Calculated properties

orthorhombic RbLiCl2 (space group #63), Se-on-Cl substitution (4-fold site), 1 in 24
functional: TM
total spin magnetic moment of the cell: 1 Bohr magnetons
maximum spin magnetic moment on a single atom: 0.509 Bohr magnetons

Be2Zn3SSe4 (space group I-4m2), As substituting for S, 1 in 5
functional: PBEsol
remark: doubtful: the moment doesn't fit the electron count, so bands are partly filled on this k-mesh
total spin magnetic moment of the cell: 0.894 Bohr magnetons
maximum spin magnetic moment on a single atom: 0.217 Bohr magnetons

rhombohedral NaAgC2N2 (space group #166), Hg-on-Ag substitution, 1 in 4
functional: r²SCAN
remark: doubtful: the moment doesn't fit the electron count, so bands are partly filled on this k-mesh
total spin magnetic moment of the cell: 0.555 Bohr magnetons
maximum spin magnetic moment on a single atom: 0.020 Bohr magnetons

cubic Cu7In (space group #225), Fe-on-Cu substitution (next to 10 Cu and 2 In), 1 in 28
functional: PBEsol
remark: doubtful
total spin magnetic moment of the cell: 2.529 Bohr magnetons